DFT results

## tetragonal AgSbHF$_5$ [I4mm]
PBEsol results
electron effective mass: 0.38 mₑ

## tetragonal CdAg$_2$GeTe$_4$ [I$\bar{4}$]
mTASK results
electron effective mass: 0.10 mₑ

## rhombohedral bismuth(III) telluride [R3m], sheet, number of layers: 1
HSE06+D3 results
electron effective mass: 0.10 mₑ

## tetragonal Rb$_2$TeBr$_4$I$_2$ [I4/m]
r2SCAN+rVV10 results
electron effective mass: 0.48 mₑ